Task: estimate the r²SCAN result for MgIr3Al2 (Cmmm).
Answer: mean Bader charge (Mg) 1.63 e, mean Bader charge (Ir) -2.04 e and mean Bader charge (Al) 2.24 e